{"formula": "Ca3HfZr2N6", "sg": "C2/m", "case": "(100) surface, 14.1 Å film", "xc": "DFT-r2SCAN", "surface energy [J/m²]": 1.1}
{"formula": "As1 C1 Cr3(110) slab", "sg": "No. 63", "case": "5.6 Å thin film", "xc": "DFT-PBEsol", "remark": "not the ground state", "surface energy [J/m²]": 2.2}
{"formula": "cuprite (red copper oxide)", "case": "(311) surface, 6.4 Å thin film", "xc": "HISS", "remark": "doubtful: it includes the strain energy of another functional's geometry", "surface energy [J/m²]": 1.1}
{"formula": "Ga1 Mg2(10-10) slab", "sg": "No. 194", "case": "10.8 Å thin film", "xc": "DFT-HSE06", "remark": "doubtful: it includes the strain energy of another functional's geometry", "surface energy [J/m²]": 0.6}
{"formula": "Ga4 Ni3 Sr3(11-20) slab", "sg": "No. 160", "case": "5.1 Å thin film", "xc": "DFT-r2SCAN", "surface energy [J/m²]": 1.0}
{"formula": "ordered Ca3Ga0.5Al0.5(100) slab", "sg": "No. 139", "case": "13.1 Å thin film", "xc": "vdW-DF3-opt1", "remark": "doubtful: it includes the strain energy of another functional's geometry", "surface energy [J/m²]": 0.7}
{"formula": "Ti1 Zn1 Zr4(100) slab", "sg": "No. 65", "case": "10.8 Å thin film", "xc": "DFT-HSE06", "remark": "doubtful: it includes the strain energy of another functional's geometry", "surface energy [J/m²]": 1.6}
{"formula": "Au1 Ga3 Sc2(11-20) slab", "sg": "No. 156", "case": "8.6 Å thin film", "xc": "PET-OMAD-S (machine-learned potential)", "surface energy [J/m²]": 1.4}